DFT results

LaMnFeGe2 in I-4m2 by LAK -> net magnetic moment μ 1.32 μB per atom
Sn2SiGeO8 in I-4m2 by DFT (LDA) -> minimum optical phonon frequency ω_min at the Γ point (imaginary modes negative) 47.00 cm⁻¹